{"compound": "FGaSe", "space_group": "P2₁/m", "method": "SCAN", "hole mass (harmonic mean over directions) [m_e]": 2.040}
{"compound": "BeGe₂HgP₄", "space_group": "I4̄", "method": "MS0", "hole mass (harmonic mean over directions) [m_e]": 0.237}
{"compound": "SrAl2HfO6", "space_group": "R3", "method": "HISS", "remark": "doubtful", "hole mass (harmonic mean over directions) [m_e]": 1.510}
{"compound": "ClLiSeZn", "space_group": "R3m", "method": "HSE06", "remark": "doubtful", "hole mass (harmonic mean over directions) [m_e]": 0.372}
{"compound": "indium gallium aluminum oxide (InGaAl₂O₆)", "space_group": "R3̄", "method": "r²SCAN", "remark": "doubtful", "hole mass (harmonic mean over directions) [m_e]": 1.929}
{"compound": "strontium titanium fluoride (SrTiF₆)", "space_group": "R3̄", "method": "mBEEF", "remark": "doubtful", "hole mass (harmonic mean over directions) [m_e]": 6.774}
{"compound": "Cd₃Hg₂MgSe₂Te₄", "space_group": "P1", "method": "PBEsol", "remark": "doubtful: it relaxed to a cell whose proportions differ from the given one's by over 8%", "hole mass (harmonic mean over directions) [m_e]": 0.092, "shear modulus (Hill average) [GPa]": 14.01, "Young's modulus (Hill average) [GPa]": 37.95, "highest zone-centre vibration of the computed cell [cm⁻¹]": 263.2, "energy of mixing from Cd2HgSeTe2 and Mg2HgSeTe2 in the Cm structure [meV/atom]": -2.791, "Poisson's ratio (Hill average)": 0.354}
{"compound": "CoPS", "space_group": "Pmn2₁", "method": "r²SCAN", "hole mass (harmonic mean over directions) [m_e]": 0.379}
{"compound": "MgLa2O4", "space_group": "Imma", "method": "r²SCAN", "remark": "doubtful", "hole mass (harmonic mean over directions) [m_e]": 1.508}
{"compound": "GaBrI2", "space_group": "P-1", "method": "rVV10", "remark": "doubtful", "hole mass (harmonic mean over directions) [m_e]": 0.963}
{"compound": "AlGaSSe₂", "space_group": "R3m", "method": "rVV10", "remark": "doubtful", "hole mass (harmonic mean over directions) [m_e]": 0.442}
{"compound": "Al₃NP₂", "space_group": "P6₃mc", "method": "HLE17", "hole mass (harmonic mean over directions) [m_e]": 0.503}
{"compound": "N₂OTaY", "space_group": "Fmm2", "method": "r²SCAN", "hole mass (harmonic mean over directions) [m_e]": 0.474}
{"compound": "AgH₆IrKNa", "space_group": "F4̄3m", "method": "PBEsol", "remark": "doubtful", "hole mass (harmonic mean over directions) [m_e]": 1.736}
{"compound": "strontium tin selenide (Sr₂SnSe₃)", "space_group": "P3̄m1", "method": "r²SCAN", "hole mass (harmonic mean over directions) [m_e]": 0.500}
{"compound": "FLiO₃Te", "space_group": "C2/m", "method": "HSE06+D3(BJ)", "remark": "doubtful", "hole mass (harmonic mean over directions) [m_e]": 4.738}
{"compound": "GaAl2As2Sb", "space_group": "I-4m2", "method": "PBEsol", "hole mass (harmonic mean over directions) [m_e]": 0.154, "shear modulus (Hill average) [GPa]": 35.84, "Young's modulus (Hill average) [GPa]": 90.52, "elastic constant C11 [GPa]": 118.6, "elastic constant C12 [GPa]": 24.74}
{"compound": "TlPbBr3", "space_group": "R3c", "method": "LDA", "hole mass (harmonic mean over directions) [m_e]": 0.442}
{"compound": "YInO2S", "space_group": "P4mm", "method": "r²SCAN", "remark": "doubtful", "hole mass (harmonic mean over directions) [m_e]": 0.758}
{"compound": "Al3As3Si3SeS2", "space_group": "P31m", "method": "SCAN+rVV10", "hole mass (harmonic mean over directions) [m_e]": 0.437, "energy of mixing from AlAsSiS and AlAsSiSe in the P3m1 structure [meV/atom]": -1.860}
{"compound": "GaLaOSSe", "space_group": "P2₁/m", "method": "LDA", "remark": "doubtful", "hole mass (harmonic mean over directions) [m_e]": 0.499}
{"compound": "Ba₂BrClMgS₂", "space_group": "I4mm", "method": "PBEsol", "hole mass (harmonic mean over directions) [m_e]": 0.803, "shear modulus (Hill average) [GPa]": 17.59, "Young's modulus (Hill average) [GPa]": 46.08, "highest zone-centre vibration of the computed cell [cm⁻¹]": 379.4, "energy of mixing from Ba2MgS2Br2 and Ba2MgS2Cl2 in the I4/mmm structure [meV/atom]": 1.468, "Poisson's ratio (Hill average)": 0.309}
{"compound": "cerium tin oxide (Ce₃SnO₈)", "space_group": "Pm3̄m", "method": "PBEsol", "hole mass (harmonic mean over directions) [m_e]": 2.428, "highest zone-centre vibration of the computed cell [cm⁻¹]": 584.0}
{"compound": "Cd4Hg2S3Te2Se", "space_group": "Cm", "method": "HISS", "hole mass (harmonic mean over directions) [m_e]": 0.285, "energy of mixing from Cd4Hg2S3Te3 and Cd4Hg2S3Se3 in the Cm structure [meV/atom]": 9.700}
{"compound": "CaLa₂O₆Si", "space_group": "R3̄", "method": "EV93", "hole mass (harmonic mean over directions) [m_e]": 1.577}
{"compound": "lithium silver gallium oxide (LiAg₂Ga₃O₆)", "space_group": "C2/m", "method": "PBEsol", "hole mass (harmonic mean over directions) [m_e]": 1.399, "shear modulus (Hill average) [GPa]": 42.21, "Young's modulus (Hill average) [GPa]": 115.1, "highest zone-centre vibration of the computed cell [cm⁻¹]": 672.2, "Poisson's ratio (Hill average)": 0.363, "longitudinal speed of sound in a polycrystal [km/s]": 5.596}
{"compound": "As₂BaS₈Ti", "space_group": "P3̄", "method": "HSE06", "hole mass (harmonic mean over directions) [m_e]": 1.107}
{"compound": "potassium nitride (KN₃)", "space_group": "R3̄m", "method": "vdW-DF-cx", "hole mass (harmonic mean over directions) [m_e]": 2.364}
{"compound": "CsBaGaCl6", "space_group": "P312", "method": "PBEsol+D3(BJ)", "remark": "doubtful", "hole mass (harmonic mean over directions) [m_e]": 2.004}
{"compound": "Br₃ClRb₄", "space_group": "Pm3̄m", "method": "optB88-vdW", "hole mass (harmonic mean over directions) [m_e]": 1.389}
{"compound": "CsS₃Si", "space_group": "P1̄", "method": "r²SCAN", "remark": "doubtful", "hole mass (harmonic mean over directions) [m_e]": 1.530}
{"compound": "scandium indium yttrium nitride (Sc₃In₂YN₆)", "space_group": "Amm2", "method": "PBEsol", "hole mass (harmonic mean over directions) [m_e]": 0.392, "shear modulus (Hill average) [GPa]": 120.3, "Young's modulus (Hill average) [GPa]": 297.5, "Poisson's ratio (Hill average)": 0.237, "longitudinal speed of sound in a polycrystal [km/s]": 7.566}